[DFT-PBE] IrPtSi2 (space group P21/m): lattice constant a = 5.473 Å, unit cell dimension b = 3.580 Å, unit-cell edge length c = 6.094 Å, conventional unit cell angle β = 90.65 °
[PW91] SnSi7 (space group Cmm2), (010) surface, 19.0 Å film, hydrogen-capped: calculated lowest direct bandgap = 0.397 eV
[DFT-r2SCAN] TiO2-II (100) surface (space group #60), 11.3 Å thick layer: surface formation energy = 1.47 J/m² [measured: TiO2 (rutile, P42/mnm): mean surface energy 2.2 J/m² (surface enthalpy)]
[PBE+D3] trigonal Cd2AsCl (11-20) surface (space group #156), 4.4 Å thick layer: ionization potential (IP) = 5.45 eV
[DFT (LDA)] TiMo (space group Cmme), (010) surface, 4.5 Å film: surface formation energy = 2.60 J/m²
[DFT-PBE] B2 SiCo (110) surface, 5.9 Å thick layer: average nearest-neighbor distance = 2.366 Å, slab thickness between the outermost nuclei = 4.112 Å, closest atom–atom distance = 2.313 Å
[DFT-r2SCAN] MgZnSSe (space group P3m1), (11-20) surface, 12.1 Å film: ionization potential (IP) = 6.29 eV
[DFT-PBEsol] tetragonal WGeSi (110) surface (space group #107), 4.6 Å thick layer: density of states within about 0.2 eV of the Fermi energy = 0.897 states/eV per atom